Calculated properties

compound & space group & system & functional & remark & result \\
\hline
Mg2TiSiO6 & R3 & +3% strain along [0001], no Poisson relaxation & DFT-LDA & - & energy relative to the unstrained cell 7.856 meV/atom; uniaxial stress, positive in tension 8.712 GPa \\
Mg2SSe & R-3m & - & DFT (PBE) & - & calculated smallest direct gap 2.609 eV \\
ScInN2 & C2/m & - & WC & doubtful: it includes the strain energy of another functional's geometry & energy relative to the Cm order -7.073 meV/atom \\
PbGe2WO8 & Cmm2 & - & DFT (PBEsol) & - & density of states within about 0.4 eV of the Fermi level 0.220 states/eV per atom \\
tricadmium silicate (Cd3SiO5) & P4/nmm & (001) plane strained biaxially by -0.5% & DFT (PBEsol) & - & energy relative to the unstrained cell 0.308 meV/atom; mean in-plane stress, positive in tension -0.659 GPa \\
Mg2Cd2ZnHgTe6 & C2 & (100) plane strained biaxially by +0.5% & DFT-LDA & - & hole mass (harmonic mean over directions) 0.186 m_e; energy relative to the unstrained cell 0.209 meV/atom; mean in-plane stress, positive in tension 0.208 GPa \\
WMoTe4 & P-3m1 & ε_biax = +1.6% in the (0001) plane, all other strains zero & DFT (PBEsol) & - & calculated band gap 0.68 eV \\
MgCdSn2O4 & P4mm & - & DFT-LDA & - & calculated smallest direct gap 0.697 eV \\
Ba2Bi2O2Se3 & C2/m & +1.5% uniaxial strain along [010], other dimensions held & DFT (PBEsol) & - & mean distance to the nearest neighbour 2.496 Å; shortest distance from Ba to its first shell of neighbours 2.607 Å; longest distance from Ba to its first shell of neighbours 2.628 Å \\
Ir2Ni6GeSi7 & Pm & (001) plane strained biaxially by +0.5% & SevenNet-l3i5 (machine-learned potential) & - & volume 13.0 Å³ per atom \\
Ba2Ag2CS & P-6m2 & - & PET-MAD-S 1.6 (machine-learned potential) & - & elastic constant C44 13.79 GPa; Poisson's ratio (Hill average) 0.347; longitudinal speed of sound in a polycrystal 2.923 km/s; transverse speed of sound in a polycrystal 1.415 km/s; elastic Debye temperature 163.8 K \\
Nb4VC5 & R-3m & +1% biaxial strain in the (11-20) plane & r2SCAN meta-GGA & - & density of states within about 0.2 eV of the Fermi level 0.411 states/eV per atom \\